Simulation summary

When interstitial H in BiPb7Te8 in Fm-3m, No. 225 is calculated with r²SCAN, the H–host binding energy for a single guest atom is -0.53 eV, the change in cell volume induced by one extra hydrogen atom is 17.3 Å^3 and the Δμ_tot of the cell upon incorporation of a single H atom is 0.00 μB.

When interstitial H in Al2IrLi in Fm-3m, No. 225 is calculated with r²SCAN, the H–host binding energy for a single guest atom is -0.63 eV, the change in cell volume induced by one extra hydrogen atom is 4.3 Å^3 and the Δμ_tot of the cell upon incorporation of a single H atom is 0.00 μB.

When interstitial H in ReB4 in P63/mmc is calculated with r²SCAN, the H–host binding energy for a single guest atom is -1.68 eV, the change in cell volume induced by one extra hydrogen atom is 3.2 Å^3 and the Δμ_tot of the cell upon incorporation of a single H atom is 0.00 μB.

When interstitial H in N20Nb11Sc in Pm, No. 6 is calculated with r²SCAN (remark: in a cell of 32 atoms), the H–host binding energy for a single guest atom is 1.74 eV and the change in cell volume induced by one extra hydrogen atom is 0.7 Å^3.